First-principles data

| formula | functional | Js [T] |
|---|---|---|
| monoclinic double perovskite strontium gadolinium tantalate | DFT-r2SCAN | 0.57 |